Simulation summary

a-Ga-Zn-O (cation ratio Ga:Zn = 1:2), Zn atom (bonded to 5 O; 4.00 Å from the defect) at interstitial H (charge -1; as H on metal; nearest metals Zn at 1.6 Å, Zn at 1.6 Å, Ga at 3.0 Å, Zn at 3.5 Å and Zn at 3.6 Å) by LAK on r2SCAN geometries (remark: such values missed their lab check; a learned potential made the glass; usually not the lowest form at this charge; includes a lasting rearrangement of the glass) -> quadrupole coupling C_Q of ⁶⁷Zn 18.7 MHz